DFT results

monoclinic VPu₂K₂S₆ in #12 | r²SCAN+rVV10 | total magnetic moment per atom: 1.00 μB per atom
monoclinic IrRa₃LiO₆ in #15 | r2SCAN | total magnetic moment per atom: 0.00 μB per atom
rhombohedral PuCd₂MgO₆ in #146 | r2SCAN | total magnetic moment per atom: 0.20 μB per atom
tetragonal GaRhMnTi in #119 | r2SCAN | total magnetic moment per atom: 0.00 μB per atom